Simulation summary

Compound & Space group & System & Functional & Remark & Result \\
\hline
Sn$_8$C$_7$Ge & P3m1 & +1.6% biaxial strain in the (0001) plane & rev-vdW-DF2 & - & DOS near E$_F$ (about ±0.4 eV) 0.116 states/eV per atom; average in-plane normal stress (+ tensile, − compressive) 3.215 GPa \\
Mg$_3$CdZn$_2$O$_6$ & Cm & +3% uniaxial strain along [010], other dimensions held & DFT (PBEsol) & doubtful: the differences between the cells may be largely numerical noise or rounding & electron effective mass m* 0.24 mₑ \\
AlB2-type zirconium diboride & P6/mmm & +3.6% uniaxial strain along [11-20], other dimensions held & r2SCAN meta-GGA & - & lowest zone-center optical phonon frequency (negative if imaginary) 421.4 cm-1 \\
LiAgClBr & P4/mmm & +2.4% biaxial strain in the (100) plane & PBE+D3 & - & energy relative to the unstrained structure 4.339 meV/atom; average in-plane normal stress (+ tensile, − compressive) 1.336 GPa \\
HfSi$_2$N$_4$ & R3m & on the lattice of GeSi2N4 & GFN1-xTB (tight binding) & doubtful & directionally averaged hole effective mass (harmonic mean) 2.760 mₑ \\
PbGe$_7$ & Pmm2 & - & AM05 & - & ΔE$_f$ 0.10 eV atom⁻¹ \\
Hf$_2$PdH$_2$ & I4/mmm & - & SevenNet-l3i5 (machine-learned potential) & - & volume 12.7 Å³/atom \\
YAgSe2 & P212121 & - & DFT (PBEsol) & - & theoretical direct gap E$_g$,dir 1.020 eV \\